Simulation summary

formula; space group; system; functional; remark; result
Zr2TiS6; P-3m1, no. 164; -; PBEsol; -; "calculated largest spacing between adjacent energy levels near the Fermi level 0.349 eV; calculated energy gap between occupied and unoccupied states 0.349 eV"
CaCoSi; P4/nmm; (100) surface, 5.8 Å film; PBEsol; -; WF 2.9 eV
ZrVN2; P4/mmm, no. 123; -; PBEsol; doubtful: two programs disagree under PBEsol; ΔE_mix vs. Fm-3m ZrN and Fm-3m VN 152.2 meV/atom
Mg3ZrCu4; R-3m, no. 166; Sc on the Zr site, 1 of 4 replaced; rev-vdW-DF2; -; N(E) within ~0.4 eV of E_F 0.441 states/eV per atom